Simulation summary

| crystal | symmetry | case | theory | remark | result | experimental value |
|---|---|---|---|---|---|---|
| monoclinic gallium sesquioxide | - | interstitial potassium (K_{i}) | HSE | - | (+/0) defect level above the top of the valence band 4.18 eV; (+/0) defect level below the bottom of the conduction band 0.03 eV | - |
| MgS4Zn3 (110) surface | P-43m | top layer MgZnS2, then Zn2S2, from the bulk band edges | r²SCAN | - | ionization energy 6.3 eV | - |
| baddeleyite (zirconium(IV) oxide) | - | hafnium–chlorine complex (HfZr–ClO) | HSE | shallow levels aren't counted | most negative thermodynamically stable charge state -1 e | - |
| Ta2O5 | Pmma | (203) surface, ending in 2 O over TaO2, from the bulk band edges | r²SCAN | - | electron affinity χ 4.0 eV | Ta2O5 (phase not stated): electron affinity = 3.3 eV |
| oP10-iron tetraboride (101) surface | - | top layer B, then B and Fe | r²SCAN | - | surface relaxation Δz of the outer B atoms (relative to the slab center, outward positive) -0.02 angstrom | - |
| Ba3Cu2O5 (112) surface | Immm | top layer BaO, then Cu, from the bulk band edges | HSE | - | ionization energy 3.9 eV | - |
| FeTe2W | P3m1 | - | r2SCAN+rVV10 | - | Fe–W nearest-neighbor distance 2.39 angstrom; Fe–Te nearest-neighbor distance 2.49 angstrom | - |
| Sc10Ge6C | P-31m | (10-10) surface, ending in 2 Ge over 2 Sc | r²SCAN | - | vacuum work function 4.7 eV | - |